Calculated properties

According to transition-state theory on rev-vdW-DF2//r²SCAN+rVV10, the reaction O-H* + HfCl4 → O-HfCl3* + HCl at a full inhibitor layer of bis(dimethylamino)dimethylsilane (bound by SiMe2(NMe2)2 + H* → SiC4H12N* + C2H7N; 0.7 per nm²) on methyl-terminated amorphous SiO₂ with residual OH (2.8 Si-CH₃ and 1.4 OH per nm²), a model of SiOCH (at a gas pressure of 10 Pa, in a 1.45 nm² simulation cell) (remark: not checked against measurements; one patch of a glass that a learned potential made; the slab may have a lower form; with estimated vibrations) has a k_B T² d ln k/dT for the reaction from the adsorbed state at 250 °C of 0.57 eV, a decadic logarithm of the rate coefficient in s⁻¹ for reaction out of the adsorbed state at 250 °C of 7.1, a log k_b (base 10, backward reaction, s⁻¹) at 250 °C of 9.4, an E_a for desorption of the gaseous product (Arrhenius, 250 °C) of 0.22 eV, a 250 °C desorption rate constant of the gaseous product, as log10(k/s⁻¹) of 11.8 and a base-10 logarithm of the reactive sticking coefficient, 250 °C of -6.4.